Compound & Space group & System & Method & Remark & Result \\
\hline
a bilayer of GaSe-type GaInS2 (S-Ga-In-S from the bottom) on HfSe2 in AbC BaaB stacking & - & sites lettered from the bottom, anions in capitals, strained to a common lattice & HSE06-D3(BJ) on r2SCAN+rVV10 geometries & not checked against measurements & Δφ (electrostatic potential in vacuum, above minus below) -445.2 mV \\
ZnF$_{2}$ (110) surface & - & ligand transfer F* + GaCl3 → Cl* + GaFCl2, which hands Cl to a top Zn atom (originally bonded to 5 F), periodic surface cell, 1.65 nm² in area & HSE06-D3(BJ)//r2SCAN+rVV10 & not checked against measurements & lowest bound-state energy found, referenced to the separated reactants -2.16 eV; reaction energy from the most stable bound state found to the separated products 2.28 eV \\
bixbyite Y$_{2}$O$_{3}$ & - & $\mathrm{Bi_{Y}}$ defect, Y sublattice position coordinated by 6 O atoms, mean separation 2.28 Å, total spin magnetization 1 μB (charge state +1), 0 μB (charge state 0) & DD-r2SCAN & one charge is never the lowest (negative U); the host also self-traps holes; such values missed their lab check & photon energy of vertical emission on hole capture at charge 0, if radiative 1.29 eV; vertical photoionisation energy for hole release from charge state +1 3.50 eV \\
ordered Hf$_{0.5}$Zr$_{0.5}$O$_{2}$ & #7 & $\mathrm{Al_{Hf}}$–$\mathrm{F_{O}}$ center, polar orthorhombic phase, Hf and Zr in alternate (001) planes, charge +1, spin 1/2, on the O site with 2 Hf and 1 Zr at a mean 2.11 Å, about C1 symmetry, nucleus: O with 2 Hf at 2.01 to 2.20 Å and 1 Zr at 2.16 Å, 2.72 Å from the atom with the most spin & DD-PBE0 on HSE06 geometries & a lower, rearranged state exists & ¹⁷O hyperfine coupling (A$_{xx}$ + A$_{yy}$ + A$_{zz}$)/3 -5.20 MHz; anisotropic ¹⁷O hyperfine coupling constant b (A∥ = a + 2b) -6.23 MHz; ¹⁷O nuclear quadrupole coupling e²Qq/h 1.68 MHz; site spin magnetisation (Voronoi-cell integration) 0.034 electrons \\
Si3N4 on the polar faces of Al0.25Ga0.75N & - & N atom (bonded to 4 Si at 1.73 to 1.97 Å; 3.0 Å from the defect's centre; 4.1 Å into the amorphous Si3N4 from the interface at the N face (000-1) of Al0.25Ga0.75N) at interstitial H (charge -1; 5.4 Å into the amorphous Si3N4 from the interface at the N face (000-1) of Al0.25Ga0.75N) in a stack & PBEsol ΔSCF on HSE06 geometries & atoms' shifts narrowly missed their lab check; one small model of the interface; includes a wider rearrangement of the stack & N 1s core-level shift (CLS) referenced to the same atom in the defect-free cell 1.12 eV; N 1s chemical shift due to initial-state effects, relative to the same atom in the defect-free system 1.33 eV; final-state contribution to the N 1s core-level shift relative to the same atom without the defect -0.21 eV \\
Mo$_{3}$Al & #223 & randomly placed interstitial O atoms, c = 3.1/100 per lattice site & DFT-PBEsol & - & minimum interatomic distance r$_{min}$ for O-O pairs 2.35 Å; closest O···Al contact 1.72 Å; closest O···Mo contact 1.96 Å; minimum interatomic distance r$_{min}$ for Al-Al pairs 3.97 Å; closest Al···Mo contact 2.53 Å; minimum interatomic distance r$_{min}$ for Mo-Mo pairs 2.36 Å \\
GaP & - & $\mathrm{Ga_{P}}$ defect, charge 0, spin 1, about C3v symmetry, nucleus: Ga with 4 P at 2.36 to 2.37 Å, 5.96 Å from the atom with the most spin, mean of 6 alike & hybrid DFT (HSE06) & the ground state is unsure; the isotropic part lacks core polarization & Fermi contact term for ⁶⁹Ga 17.7 MHz; Ga-69 dipolar hyperfine constant A$_{dip}$ (A∥ = A$_{iso}$ + 2A_dip) 3.02 MHz \\
4H-SiC & P63mc & Mg on C's site, 4H polytype, quasi-cubic (k) C site, charge +2, 2 unpaired electrons, Mg relaxed off the site & r2SCAN + T-matrix & not checked against measurements; the defect's scattering is probably a little low; a charged defect's resonance can depend on the cell's size; leaves out scattering by the defect's spin or reorientation & lowest phonon scattering resonance frequency (sharp or broad) from phase-shift analysis 3.5 THz \\